Sc2HfTaO (P4/mmm) by GGA-PBEsol → energy of formation -1.1 eV per atom